Calculated properties

ZnIn2SnP4 [I-42m] by r²SCAN, of the electrons alone, at long wavelengths -> n 3.173, refractive index anisotropy (Δn) 0.002
ZrSnO4 [Cmmm, no. 65] by r²SCAN, of the electrons alone, at long wavelengths -> n 2.078, refractive index anisotropy (Δn) 0.148
CrZrSbO6 [P42nm, no. 102] by HSE06, on the structure from r²SCAN+U, of the electrons alone, at long wavelengths -> n 2.085, refractive index anisotropy (Δn) 0.139
double perovskite YNMO by HSE06, on the structure from r²SCAN+U, of the electrons alone, at long wavelengths -> n 2.299, refractive index anisotropy (Δn) 0.054
CaLaFeMoO6 [P21, no. 4] by HSE06, on the structure from r²SCAN+U, of the electrons alone, at long wavelengths -> n 2.558, refractive index anisotropy (Δn) 0.156
ZrWO4 [P2/c, no. 13] by HSE06, on the structure from r²SCAN+U, of the electrons alone, at long wavelengths -> n 2.346, refractive index anisotropy (Δn) 0.138
Bi2FeGaO6 [P1, no. 1] by HSE06, on the structure from r²SCAN+U, of the electrons alone, at long wavelengths -> n 2.267, refractive index anisotropy (Δn) 0.160
half-Heusler niobium iron antimonide by r²SCAN, of the electrons alone, at long wavelengths -> n 4.682, refractive index anisotropy (Δn) 0.000